When the gas-phase dissociative ionization e⁻ + WF2Cl4 → WFCl4⁺ + F + 2 e⁻ is calculated with CCSD(T)//ωB97X-D3(BJ) (remark: not checked against measurements; some of this molecule's thresholds have a large triples correction), the thermochemical threshold Eth(0 K) is 12.55 eV.

When the gas-phase dissociative electron attachment e⁻ + SnMe3(NSi2H6) → SnMe2(NSi2H6) + CH3⁻ is calculated with CCSD(T)//ωB97X-D3(BJ) (remark: not checked against measurements), the thermochemical threshold Eth(0 K) is 2.93 eV.

When the gas-phase dissociative electron attachment e⁻ + SeH(NEt2) → SeH⁻ + NEt2 is calculated with PBE0-D3(BJ)//ωB97X-D3(BJ) (remark: not checked against measurements), the thermochemical threshold Eth(0 K) is -0.16 eV.

When the gas-phase dissociative ionization e⁻ + NbCl5(NHMe2) → NbCl4(NHMe2)⁺ + Cl + 2 e⁻ is calculated with PBE0-D3(BJ)//ωB97X-D3(BJ) (remark: not checked against measurements), the thermochemical threshold Eth(0 K) is 10.08 eV.

When the gas-phase dissociative ionization e⁻ + ZnCl2(NCMe) → ZnCl(NCMe)⁺ + Cl + 2 e⁻ (NCMe: acetonitrile) is calculated with CCSD(T)//ωB97X-D3(BJ) (remark: not checked against measurements), the thermochemical threshold Eth(0 K) is 10.39 eV.

When the gas-phase dissociative ionization e⁻ + TiCl3(dmp) → TiCl3 + dmp⁺ (rearranged) + 2 e⁻ (dmp: 3-dimethylaminopropyl) is calculated with r2SCAN-D4//ωB97X-D3(BJ) (remark: not checked against measurements), the thermochemical threshold Eth(0 K) is 7.90 eV.

When the gas-phase dissociative electron attachment e⁻ + Hf(OMe)4(SMe2) → Hf(OMe)4⁻ + Me2S is calculated with r2SCAN-D4//ωB97X-D3(BJ) (remark: not checked against measurements), the thermochemical threshold Eth(0 K) is 1.04 eV.

We ran ωB97M-V//ωB97X-D3(BJ) on the gas-phase dissociative electron attachment e⁻ + Ti(SiMe3)(OMe)3 → Ti(OMe)3⁻ + SiMe3 (remark: not checked against measurements) and found that its thermochemical threshold Eth(0 K) is 1.93 eV.

When the gas-phase dissociative electron attachment e⁻ + Mg(NHMe)(NEtMe) → Mg(NEtMe)⁻ + NHMe is calculated with r2SCAN-D4//ωB97X-D3(BJ) (remark: not checked against measurements), the thermochemical threshold Eth(0 K) is 1.90 eV.

We ran ωB97M-V//ωB97X-D3(BJ) on dissociative electron attachment to gas-phase Y(OAc)3 forming OAc⁻ and Y(OAc)2 (remark: not checked against measurements) and found that its thermochemical threshold Eth(0 K) is 3.03 eV.

When the gas-phase dissociative ionization e⁻ + NiH(iPr-amd) → NiH + iPr-amd⁺ (rearranged) + 2 e⁻ (iPr-amd: N,N'-diisopropylacetamidinato) is calculated with ωB97M-V//ωB97X-D3(BJ) (remark: not checked against measurements), the thermochemical threshold Eth(0 K) is 8.46 eV.

When the gas-phase ion-pair formation e⁻ + Mo(NtBu)Br → MoBr⁻ + NtBu⁺ (rearranged) + e⁻ is calculated with CCSD(T)//ωB97X-D3(BJ) (remark: not checked against measurements; some of this molecule's thresholds have a large triples correction), the thermochemical threshold Eth(0 K) is 9.72 eV.

When the gas-phase ion-pair formation e⁻ + Zr(NMe2)3(O2CH) → Zr(NMe2)3⁺ + O2CH⁻ + e⁻ is calculated with ωB97M-V//ωB97X-D3(BJ) (remark: not checked against measurements), the thermochemical threshold Eth(0 K) is 7.45 eV.

We ran B2GP-PLYP-D3(BJ)//ωB97X-D3(BJ) on the gas-phase ion-pair formation e⁻ + GeH3(NMe2) → GeH3⁻ + NMe2⁺ (rearranged) + e⁻ (remark: not checked against measurements) and found that its thermochemical threshold Eth(0 K) is 7.27 eV.

We ran B2GP-PLYP-D3(BJ)//ωB97X-D3(BJ) on the gas-phase ion-pair formation e⁻ + Sn(iPr)(NMe2) → Sn(iPr)⁻ + NMe2⁺ (rearranged) + e⁻ (remark: not checked against measurements) and found that its thermochemical threshold Eth(0 K) is 7.55 eV.

When the gas-phase dissociative electron attachment e⁻ + SnCl3(NHMe) → SnCl2(NHMe)⁻ + Cl is calculated with CCSD(T)//ωB97X-D3(BJ) (remark: not checked against measurements), the thermochemical threshold Eth(0 K) is 0.19 eV.

We ran ωB97M-V//ωB97X-D3(BJ) on the gas-phase dissociative ionization e⁻ + B(NMe2)2 → B(NMe2) + NMe2⁺ (rearranged) + 2 e⁻ (remark: not checked against measurements) and found that its thermochemical threshold Eth(0 K) is 8.91 eV.

We ran ωB97M-V//ωB97X-D3(BJ) on the gas-phase dissociative electron attachment e⁻ + CoCp(PMe3) → Co(PMe3) + Cp⁻ (remark: not checked against measurements; a ground state's spin is unsure; spin-contaminated) and found that its thermochemical threshold Eth(0 K) is 2.15 eV.

When the gas-phase dissociative ionization e⁻ + Cu(nacnac)(CNMe) → Cu(CNMe) + nacnac⁺ (rearranged) + 2 e⁻ (CNMe: methyl isocyanide, nacnac: N,N'-dimethyl-2,4-pentanediiminato) is calculated with PBE0-D3(BJ)//ωB97X-D3(BJ) (remark: not checked against measurements), the thermochemical threshold Eth(0 K) is 8.53 eV.

We ran CCSD(T)//ωB97X-D3(BJ) on the gas-phase dissociative ionization e⁻ + BMe2(CH2SiMe3) → BMe(CH2SiMe3) + CH3⁺ + 2 e⁻ (remark: not checked against measurements) and found that its thermochemical threshold Eth(0 K) is 14.20 eV.

We ran B2GP-PLYP-D3(BJ)//ωB97X-D3(BJ) on the gas-phase ion-pair formation e⁻ + Co(CO)(NO)(py) → Co(CO)(NO)⁻ + pyridine⁺ + e⁻ (py: pyridine) (remark: not checked against measurements) and found that its thermochemical threshold Eth(0 K) is 8.61 eV.

When the gas-phase dissociative electron attachment e⁻ + Rh(dmae) → Rh⁻ + dmae (dmae: 2-dimethylaminoethoxo) is calculated with CCSD(T)//ωB97X-D3(BJ) (remark: not checked against measurements; a ground state's spin is unsure; an atom's spin-orbit lowering may be too small), the thermochemical threshold Eth(0 K) is 2.35 eV.

When dissociative electron capture by gaseous Sb(NCO)3 to form the Sb(NCO)2⁻ anion and neutral NCO is calculated with CCSD(T)//ωB97X-D3(BJ) (remark: not checked against measurements), the thermochemical threshold Eth(0 K) is 1.29 eV.

When the gas-phase ion-pair formation e⁻ + BMe3(OMe2) → BMe2(OMe2)⁺ + CH3⁻ + e⁻ is calculated with PBE0-D3(BJ)//ωB97X-D3(BJ) (remark: not checked against measurements), the thermochemical threshold Eth(0 K) is 8.39 eV.

We ran ωB97M-V//ωB97X-D3(BJ) on the gas-phase dissociative ionization e⁻ + Ni(allyl)(hfac) → Ni(hfac) + allyl⁺ + 2 e⁻ (hfac: hexafluoroacetylacetonato) (remark: not checked against measurements) and found that its thermochemical threshold Eth(0 K) is 10.44 eV.

When the gas-phase ion-pair formation e⁻ + Al(OEt)3 → Al(OEt)2⁻ + OEt⁺ (rearranged) + e⁻ is calculated with CCSD(T)//ωB97X-D3(BJ) (remark: not checked against measurements), the thermochemical threshold Eth(0 K) is 9.71 eV.

We ran ωB97M-V//ωB97X-D3(BJ) on the gas-phase dissociative ionization e⁻ + MoCl4(thf)2 → MoCl3(thf)2 + Cl⁺ + 2 e⁻ (thf: tetrahydrofuran) (remark: not checked against measurements) and found that its thermochemical threshold Eth(0 K) is 15.82 eV.

When the gas-phase dissociative electron attachment e⁻ + MgCl(NEt2) → MgCl + NEt2⁻ is calculated with CCSD(T)//ωB97X-D3(BJ) (remark: not checked against measurements), the thermochemical threshold Eth(0 K) is 2.39 eV.

When the gas-phase dissociative ionization e⁻ + Sc(OH)(OiPr)2 → Sc(OiPr)2⁺ + OH + 2 e⁻ is calculated with PBE0-D3(BJ)//ωB97X-D3(BJ) (remark: not checked against measurements), the thermochemical threshold Eth(0 K) is 10.73 eV.

We ran ωB97M-V//ωB97X-D3(BJ) on the gas-phase ion-pair formation e⁻ + Zr(OMe)4(NHMe2) → Zr(OMe)3(NHMe2)⁺ + OCH3⁻ + e⁻ (remark: not checked against measurements) and found that its thermochemical threshold Eth(0 K) is 7.50 eV.

When the gas-phase dissociative ionization e⁻ + Si(OMe)3(dmp) → Si(OMe)3 + dmp⁺ (rearranged) + 2 e⁻ (dmp: 3-dimethylaminopropyl) is calculated with r2SCAN-D4//ωB97X-D3(BJ) (remark: not checked against measurements), the thermochemical threshold Eth(0 K) is 8.79 eV.

We ran r2SCAN-D4//ωB97X-D3(BJ) on the gas-phase dissociative ionization e⁻ + W(O)Et4 → WEt4⁺ (rearranged) + O + 2 e⁻ (remark: not checked against measurements) and found that its thermochemical threshold Eth(0 K) is 12.60 eV.